First-principles data

formula	case	theory	remark	E_B(Al 2p) − E_B(Al 2p, perfect crystal) [eV]	initial-state term of ΔE_B(Al 2p) (defective minus perfect crystal) [eV]	final-state relaxation contribution to the Al 2p BE shift from the perfect-lattice value [eV]
sapphire (aluminum(III) oxide)	substitutional nitrogen impurity at the oxygen site, charge +3, atom: Al with 5 O at 1.77 to 2.02 Å and 1 N at 2.09 Å, 2.1 Å from the defect	r²SCAN ΔSCF	such values missed their lab check, which had only other elements	1.59	1.64	-0.05